Simulation summary

Task: estimate the r2SCAN+rVV10 result for a Ti monomer at a close-packed step on Ir(100).
Answer: d_NN(Ir) at the step foot 2.47 Å, q_Bader at the step foot 1.47 e and absolute Hirshfeld spin moment at the foot of the step 0.00 μ_B